Compound, Space group, Functional, α_e, Electron-polaron binding energy E_b [meV], Electron polaron effective mass [m_e], Fröhlich coupling constant α for holes, Average LO phonon energy [meV]
SbO2F, "C2/c, monoclinic", r²SCAN, 2.04, 126, 0.77, 7.80, 60